{"formula": "NbP", "sg": "P-6m2", "xc": "DFT-r2SCAN", "cell volume per atom [Å^3/atom]": 16.0}